## Na₃Y(BO₃)₂ (space group P2₁/c, No. 14)
r2SCAN results
calculated energy gap: 4.47 eV

## Ag2BiInTe4 (space group I-42m)
r2SCAN, of the electrons alone, at long wavelengths results
birefringence δ: 0.100
optical index n: 3.221